[HSE06+D3] C₂H₇NS (Cc), under 4.5 GPa pressure: calculated band gap Eg = 5.22 eV
[HSE06] Ga₂S₂Te (I4₁md) (remark: doubtful: the cell may not be fully relaxed): conduction-band effective mass = 0.42 m0